Computed values

Crystal; Space group; Case; Method; Remark; Result
wurtzite GaN; P6₃mc; P dopant on a N site neighboring a P dopant on a N site, charge +1, spin 1/2, about Cs symmetry, nucleus: N with 4 Ga at 1.92 to 1.96 Å, 3.3 Å from the atom with the most spin, mean of 2 alike; DD-PBE0 on HSE06 geometries; this charge is never the stable one; "a_iso(¹⁴N) 7.68 MHz; dipolar hyperfine coupling T of ¹⁴N (A∥ = A_iso + 2T) 3.09 MHz; ¹⁴N NQCC 0.25 MHz; net spin within the atom's Voronoi cell 0.059 electrons"
w-AlN; -; Ir dopant on an Al site, charge +1, spin 1/2, about C1 symmetry, nucleus: N with 3 Al at 1.87 to 1.92 Å and 1 Ir at 1.97 Å, 1.97 Å from the atom with the most spin; PBEsol on HSE06 geometries; -; "a_iso(¹⁴N) 6.96 MHz; dipolar hyperfine coupling T of ¹⁴N (A∥ = A_iso + 2T) 5.96 MHz; net spin within the atom's Voronoi cell 0.117 electrons"
HfO₄Zr; Pc; Al dopant on a Hf site neighboring a N dopant on an O site, polar orthorhombic phase, Hf and Zr in alternate (001) planes, charge -1, spin 1/2, on the O site with 2 Hf and 1 Zr at a mean 2.11 Å, about C1 symmetry, nucleus: N with 1 Al at 1.97 Å, 1 Hf at 2.23 Å and 1 Zr at 2.25 Å, part of the defect and with the most spin; DD-PBE0 on HSE06 geometries; this charge is never the stable one; "a_iso(¹⁴N) 21.1 MHz; dipolar hyperfine coupling T of ¹⁴N (A∥ = A_iso + 2T) 37.6 MHz; ¹⁴N NQCC 5.70 MHz; net spin within the atom's Voronoi cell 0.859 electrons"
hexagonal BN; -; Be dopant on a B site neighboring a Si dopant on a B site, at the measured lattice, charge +1, spin 1/2, about C1 symmetry, nucleus: N with 2 B at 1.45 to 1.46 Å and 1 Be at 1.58 Å, with the most spin; DD-PBE0 on HSE06 geometries; -; "a_iso(¹⁴N) 17.8 MHz; dipolar hyperfine coupling T of ¹⁴N (A∥ = A_iso + 2T) 28.4 MHz; ¹⁴N NQCC 5.25 MHz; net spin within the atom's Voronoi cell 0.578 electrons"
wurtzite OZn; P6₃mc; Ag dopant on a Zn site neighboring a N dopant on an O site, charge -1, spin 1/2, about C3v symmetry, nucleus: N with 3 Zn at 1.92 Å and 1 Ag at 2.14 Å, part of the defect and with the most spin; r2SCAN on HSE06 geometries; in a test radical the isotropic part was over 25% off the all-electron value; "a_iso(¹⁴N) 38.8 MHz; dipolar hyperfine coupling T of ¹⁴N (A∥ = A_iso + 2T) 25.6 MHz"
sinoite (N₂OSi₂); -; Al dopant on a Si site neighboring a F dopant on an O site, charge -1, spin 1/2, about C1 symmetry, nucleus: N with 3 Si at 1.72 to 1.75 Å, 1.75 Å from the atom with the most spin; r2SCAN on HSE06 geometries; "this charge is never the stable one; in a test radical the isotropic part was over 25% off the all-electron value"; "a_iso(¹⁴N) 9.11 MHz; dipolar hyperfine coupling T of ¹⁴N (A∥ = A_iso + 2T) 1.10 MHz"
β-N₄Si₃; P6₃/m; Ir dopant on a Si site, charge -1, spin 1, about Cs symmetry, nucleus: N with 2 Si at 1.66 Å and 1 Ir at 2.03 Å, 2.03 Å from the atom with the most spin, mean of 2 alike; HSE; the ground state is unsure; "a_iso(¹⁴N) 6.84 MHz; dipolar hyperfine coupling T of ¹⁴N (A∥ = A_iso + 2T) 2.15 MHz; ¹⁴N NQCC -1.88 MHz; asymmetry parameter η 0.40; net spin within the atom's Voronoi cell 0.147 electrons; net s-electron spin within the atom's projector augmented-wave sphere 0.006 electrons"
baddeleyite-type HfO₂; -; Ba dopant on a Hf site neighboring a N dopant on an O site, charge +2, spin 1/2, on the O site with 3 Hf at a mean 2.08 Å, about C1 symmetry, nucleus: N with 2 O at 1.34 to 1.36 Å, 2 Hf at 2.26 to 2.67 Å and 1 Ba at 2.85 Å, part of the defect and with the most spin; r2SCAN on HSE06 geometries; in a test radical the isotropic part was over 25% off the all-electron value; "a_iso(¹⁴N) 65.1 MHz; dipolar hyperfine coupling T of ¹⁴N (A∥ = A_iso + 2T) 38.9 MHz"